| crystal | functional | remark | E_seg relative to the most stable bulk Cu site (negative = bound) [eV] |
|---|---|---|---|
| Cl diffusion in fcc Cu along the Σ3 (111) symmetric tilt grain boundary with tilt axis [1-10] | DFT-r2SCAN | this method missed its lab check | 0.01 |